crystal	case	theory	remark	result
amorphous GeS2	reaction Ge-S + H2S → Ge-SH + H-S of one molecule with one Ge-S bond, at one 2.42 Å bond picked for a low product, with the attacked Ge bonded to 2 S, and the leaving S to 2 Ge at an angle of 89° to the bond	rev-vdW-DF2 on r2SCAN+rVV10 geometries	the same calculation in r2SCAN+rVV10 missed its lab check on reaction energies; a learned potential made the glass; other bonds change too; the search may have missed a lower form	Δ$_r$E relative to the infinitely separated molecule and glass, negative if exoergic -0.01 eV
the reaction Al(N(CH3)2)2(dmap)* → Al(N(CH3)2)(dmap)* + N(CH3)2* on Al/Cu-terminated η2-CuAl(001) (axes b < c < a)	dmap: 1-dimethylamino-2-propoxide	r2SCAN+rVV10//rev-vdW-DF2	this method puts whole depositions too far uphill	energy change of the surface reaction, each species adsorbed on its own 0.41 eV
the reaction Al(N(CH3)2)(Me-amd)* → Al(N(CH3)2)* + Me-amd* on Al-terminated NiAl(100)	Me-amd: N,N'-dimethylacetamidinate	RPBE//rev-vdW-DF2	this method puts whole depositions too far uphill	energy change of the surface reaction, each species adsorbed on its own -0.42 eV
decomposition of HCOOH* to HCOO* + H* over Ru(0001) in the presence of coadsorbed cyclopentadienyl (Cp) at 1.9 nm⁻²	1.59 nm² of surface per periodic cell	RPBE//rev-vdW-DF2	not checked against measurements	energy change of the surface reaction, each species adsorbed on its own -1.12 eV
reaction HfCpCl3* → Hf(cyclo[CCHCHCHCH])Cl3* + H* on Hf/N-terminated HfN(100)	-	RPBE//rev-vdW-DF2	this method puts whole depositions too far uphill	energy change of the surface reaction, each species adsorbed on its own -0.53 eV
unpassivated TiN(100) surface	etch step *Ti + *NH2 + HF(g) → *Ti-F + NH3(g) (HF turning NH2 into NH3; once the site has reacted with 2 HF), simulation cell with a 1.16 nm² cross-section parallel to the surface	rev-vdW-DF2//r2SCAN+rVV10	not checked against measurements; other bonds change too	most favorable ΔE$_r$ among the sites examined, with reactants and products both at infinite separation -0.67 eV
H-terminated Ge(001)-(2×1) except at the reaction site	reaction SiCl3* + H* → SiCl2* + HCl(g) (elimination from an adsorbed fragment; the group's Cl leaves with the other site's H, and its Si atom bonds to that site) at the two atoms of one dimer (Ge-SiCl3 and Ge-H), cell cross-section 2.56 nm² parallel to the surface	RPBE//r2SCAN+rVV10	not checked against measurements	reaction energy to the separated products 1.56 eV; reaction energy to the adsorbed products, before desorption 1.68 eV; desorption energy E$_{des}$ (gaseous product) -0.12 eV
GeSe$_2$ (amorphous)	reaction Ge-Se + H2O → Ge-OH + H-Se of one molecule with one Ge-Se bond, at one 2.4 Å bond picked for a low product, with the attacked Ge bonded to 4 Se, and the leaving Se to 1 Se and 1 Ge at an angle of 108° to the bond	PBE0-D3(BJ) on r2SCAN+rVV10 geometries	the same calculation in r2SCAN+rVV10 missed its lab check on reaction energies; a learned potential made the glass	Δ$_r$E relative to the infinitely separated molecule and glass, negative if exoergic -0.20 eV
CHC* → CH* + C* on Al/Co-terminated CoAl(110)	-	rev-vdW-DF2	not checked against measurements	energy change of the surface reaction, each species adsorbed on its own -0.08 eV
H-covered Si(111) with one adatom bound to each topmost Si	etch step (*Si)3SiH + Br(g) → (*Si)3Si• + HBr(g) (Br• taking H), computational cell spanning 1.15 nm² in the surface plane	rev-vdW-DF2//r2SCAN+rVV10	not checked against measurements; without the halogen atom's spin-orbit coupling	ΔE (separated reactants → separated products) -0.51 eV
CCO* dissociation to C2* + O* on CHC/Rh(111) with 3.0 CHC species/nm²	1.01 nm² of surface per periodic cell	rev-vdW-DF2	not checked against measurements	energy change of the surface reaction, each species adsorbed on its own 1.23 eV
surface reaction SiCl$_3$CH$_3$_ads → SiCl$_2$CH$_3$_ads + Cl_ads on NiSi(010) terminated by both Ni and Si atoms (axis convention b < a < c)	-	rev-vdW-DF2	not checked against measurements	energy change of the surface reaction, each species adsorbed on its own -1.10 eV